First-principles data

| Crystal | Symmetry | Case | Theory | E_vac − E_VBM (semilocal DFT) [eV] | CBM depth below vacuum (semi-local functional) [eV] |
|---|---|---|---|---|---|
| Rb3Ag3As2 | R-3m | (0001) surface | r²SCAN+rVV10 | 2.48 | 0.94 |